DFT results

Within DFT-r2SCAN, ZnPbF6 (space group #148) is found to have an electron mass (in the ab plane) of 0.71 m_e and an electron mass (along c) of 0.61 m_e.

Within DFT-r2SCAN, NaLaScNbO6 (space group C2/m) is found to have an electron mass (along b) of 0.63 m_e and an electron mass (along a) of 0.64 m_e.

Within r²SCAN+rVV10, PaPm3Rb3S8 (space group #166) is found to have an electron mass (in the ab plane) of 0.75 m_e and an electron mass (along c) of 0.93 m_e.

Within r²SCAN+rVV10, C14H17ClN2 (space group P-1) is found to have an electron mass (at 12° from the normal to the bc plane) of 1.6 m_e, an electron mass (at 8° from c) of 2.3 m_e and an electron mass (at 8° from the normal to the ac plane) of 12 m_e.

Sr2CN2Br2 (space group #12) was studied in DFT-r2SCAN, where its electron mass (along b) equals 0.37 m_e, its electron mass (at 6° from [101]) equals 0.44 m_e and its electron mass (at 10° from [10−1]) equals 0.57 m_e.

AuCuAg2F6 (space group #2) was studied in DFT-r2SCAN, where its electron mass (along [101]) equals 2.2 m_e, its electron mass (at 9° from [10−1]) equals 5.5 m_e and its electron mass (at 7° from the normal to the ac plane) equals 27 m_e.

Within r²SCAN+rVV10, K2RbSbCl6 (space group #146) is found to have an electron mass (in the ab plane) of 4.2 m_e and an electron mass (along c) of 4.0 m_e.

C10H8N8Pt (space group #15) was studied in r²SCAN+rVV10, where its electron mass (at 14° from c) equals 24 m_e, its electron mass (along b) equals 27 m_e and its electron mass (at 14° from the normal to the bc plane) equals 34 m_e.

Within r²SCAN+rVV10, CuRb2P (space group #63) is found to have an electron mass (along c) of 0.30 m_e, an electron mass (along b) of 0.57 m_e and an electron mass (along a) of 0.61 m_e.

ScSrLiF6 (space group #163) was studied in DFT-r2SCAN, where its electron mass (in the ab plane) equals 33 m_e.

Within r²SCAN+rVV10, Rb2TcCl5F (space group I4mm) is found to have an electron mass (in the ab plane) of 20 m_e.

HgCa2As2 (space group #36) was studied in r²SCAN+rVV10, where its electron mass (along b) equals 0.14 m_e, its electron mass (along c) equals 0.15 m_e and its electron mass (along a) equals 0.16 m_e.

LaIClF (space group R3m) was studied in r²SCAN+rVV10, where its electron mass (in the ab plane) equals 29 m_e.

Within r²SCAN+rVV10, SnBaNa2S4 (space group #121) is found to have an electron mass (in the ab plane) of 0.44 m_e and an electron mass (along c) of 0.47 m_e.

Within r²SCAN+rVV10, La2Se3 (space group #164) is found to have an electron mass (in the ab plane) of 1.1 m_e and an electron mass (along c) of 0.53 m_e.

CsLiPuBr5 (space group C2/c) was studied in r²SCAN+rVV10, where its electron mass (at 3° from c) equals 9.7 m_e and its electron mass (along b) equals 39 m_e.

Within r²SCAN+U, NiCeNa2F8 (space group #2) is found to have an electron mass (along a) of 4.3 m_e.

Within DFT-r2SCAN, CuZn2TeO6 (space group P21/c) is found to have an electron mass (along b) of 6.4 m_e and an electron mass (at 11° from a) of 11 m_e.

C8H20Br4N2Pb (space group P21/c) was studied in r²SCAN+rVV10, where its electron mass (along b) equals 0.29 m_e and its electron mass (along c) equals 0.32 m_e.

Within DFT-r2SCAN, OsAlPbO6 (space group #149) is found to have an electron mass (in the ab plane) of 1.6 m_e and an electron mass (along c) of 0.45 m_e.

Within r²SCAN+rVV10, ScAuCaTe3 (space group #63) is found to have an electron mass (along a) of 0.33 m_e, an electron mass (along c) of 3.3 m_e and an electron mass (along b) of 3.4 m_e.

Mo2VBaO8 (space group #164) was studied in r²SCAN+U, where its electron mass (in the ab plane) equals 2.4 m_e and its electron mass (along c) equals 2.4 m_e.

Within DFT-r2SCAN, TlBi2O4Cl (space group P4/mmm) is found to have an electron mass (in the ab plane) of 0.27 m_e and an electron mass (along c) of 0.46 m_e.

TiBa2Ge2O8 (space group #100) was studied in DFT-r2SCAN, where its electron mass (in the ab plane) equals 3.0 m_e and its electron mass (along c) equals 11 m_e.

TiLuO3Cl (space group #12) was studied in DFT-r2SCAN, where its electron mass (along b) equals 2.1 m_e and its electron mass (at 17° from a) equals 50 m_e.

BaGeP2 (space group #122) was studied in r²SCAN+rVV10, where its electron mass (in the ab plane) equals 0.36 m_e and its electron mass (along c) equals 0.45 m_e.

C10H12N6O4S2 (space group #2) was studied in r²SCAN+rVV10, where its electron mass (at 2° from a) equals 1.9 m_e, its electron mass (at 4° from [01−1]) equals 5.9 m_e and its electron mass (at 16° from [011]) equals 50 m_e.

Pb2NpS4 (space group Pbam) was studied in r²SCAN+rVV10, where its electron mass (along c) equals 3.4 m_e, its electron mass (along b) equals 4.8 m_e and its electron mass (along a) equals 9.1 m_e.

Within r²SCAN+rVV10, RhGaCl6 (space group #5) is found to have an electron mass (at 5° from [101]) of 1.8 m_e, an electron mass (along b) of 5.3 m_e and an electron mass (at 6° from [10−1]) of 23 m_e.

Within r²SCAN+rVV10, Rb2K3S3 (space group I4/m) is found to have an electron mass (along c) of 0.25 m_e.

Within DFT-r2SCAN, AgSrPoF (space group #129) is found to have an electron mass (in the ab plane) of 0.15 m_e and an electron mass (along c) of 0.26 m_e.

Sr3H5Br (space group #63) was studied in DFT-r2SCAN, where its electron mass (along b) equals 0.62 m_e, its electron mass (along c) equals 0.89 m_e and its electron mass (along a) equals 0.93 m_e.